Simulation summary

At the DFT-PBEsol level, a Nb$_\text{Ti}^{0}$ center in Ba$_{3}$NbTi$_{2}$O$_{9}$ in P$\bar{3}$m1 (30-atom cell, chemical potentials of the pure elements) shows a formation energy of 1.31 eV.